Simulation summary

orthorhombic PtPb4 in Ccce
functional: DFT (PBEsol)
density of states within about 0.2 eV of the Fermi energy: 0.394 states/eV per atom

V5CrO9F3 in Amm2
functional: DFT (r2SCAN)
highest spin magnetic moment among all atomic sites: 2.880 μ_B

Zn3H4O5 in P-3m1
functional: MACE-MPA-0+D3(BJ) (machine-learned potential)
bulk modulus: 67 GPa

Ga3N2P in Imm2
functional: DFT (PBE)
formation energy: -0.29 eV atom⁻¹

GaP (gallium(III) phosphide)
functional: DFT (PBE)
density: 4.012 g/cc
avg. NN distance r_NN: 2.383 Å
lattice parameter a: 5.504 Å
average Ga-site bond length (4 nearest neighbors): 2.383 Å
lab value: density 4.13 g/cm³ (zincblende, 300 K), a = 5.451 Å (cubic, 300 K)

MoS2 (molybdenum disulphide), sheet, at the lattice parameters of MoSe2
functional: Stillinger-Weber (force field)
lowest Γ-point phonon frequency excluding acoustic modes (imaginary reported as negative): 260.6 1/cm

TaNbO5 in Pm, +3% biaxial strain in the (001) plane
functional: DFT (PBE)
remark: doubtful
harmonic mean of the directional hole effective masses: 2.212 m₀

hexagonal AlSn in P-6m2, under uniaxial strain of -4.5% in the [0001] direction, other dimensions fixed
functional: WC
density of states within about 0.2 eV of the Fermi energy: 0.376 states/eV per atom